## amorphous-phase SnO2, reaction Sn-O + HF → Sn-F + H-O of one molecule with one Sn-O bond, at the product geometry, for one 2.02 Å bond chosen as representative, which had 6 O around the attacked Sn and 3 Sn around the leaving O, at 123° and 139° to the bond
r2SCAN+rVV10 results
remark: a learned potential made the glass; other bonds change too; the molecule splits at another bond first; the attacked bond doesn't fully break
Sn···O separation of the attacked centre and the leaving atom: 2.08 Å
internuclear distance r between the attacked tin and the fluorine of the attacking molecule: 2.35 Å
F(molecule)–H(transferred) distance: 3.62 Å
d(O_leaving–H_transferred): 1.00 Å